Calculated properties

CdTe5 [Pmna] by PBE+D4 -> density of states within about 0.4 eV of the Fermi level 0.462 states/eV per atom
HfZr₂N₃ [P6̄m2] by DFT-r2SCAN -> density of states within about 0.4 eV of the Fermi level 0.240 states/eV per atom
WRuIr₂O₈ [Pmmm] by LAK -> density of states within about 0.4 eV of the Fermi level 0.427 states/eV per atom
TaNb₅N₆ [Imm2] by DFT-r2SCAN -> density of states within about 0.4 eV of the Fermi level 0.116 states/eV per atom
Nb4C3Si [P63/mmc] by WC -> density of states within about 0.4 eV of the Fermi level 0.434 states/eV per atom
Na₉Ga₄ [Cmcm], -4.5% biaxial strain parallel to (001), zero out-of-plane strain by DFT-PBEsol -> density of states within about 0.4 eV of the Fermi level 0.444 states/eV per atom, energy relative to the unstrained cell 16.98 meV/atom, mean in-plane stress, positive in tension -2.517 GPa
SnGeSi [Pmm2], -0.75% strain applied along the [001] axis by DFT-PBEsol -> density of states within about 0.4 eV of the Fermi level 0.108 states/eV per atom, energy relative to the unstrained cell 0.264 meV/atom, uniaxial stress, positive in tension -0.498 GPa
chromite (FeCr₂O₄) by AM05 (remark: doubtful) -> density of states within about 0.4 eV of the Fermi level 0.469 states/eV per atom, spin polarisation near the Fermi level 84.91 %